Computed values

Task: estimate the PBE+D3(BJ) result for 3R-MoSSe (at 4 GPa).
Answer: average volume per atom 17 Å3/atom